First-principles data

We ran r2SCAN on a Ga atom (bonded to 4 O; 3.91 Å from the defect) at an O vacancy (charge +2; the missing O was bonded to 3 In and 1 Ga; nearest metals In at 2.1 Å, Ga at 2.3 Å, In at 2.5 Å, In at 3.0 Å and Ga at 3.3 Å) in amorphous InGaZnO4 (remark: not checked against measurements; a learned potential made the glass; includes a lasting rearrangement of the glass; without the cell's charged background, about 0.2 eV higher per unit of positive charge; with the core hole its sign may differ) and found that its Ga 1s binding energy shift without final-state effects, relative to the Ga average in the defect-free film is -0.21 eV and its Ga 1s binding energy shift in the initial-state approximation, relative to the same atom without the defect is -0.04 eV.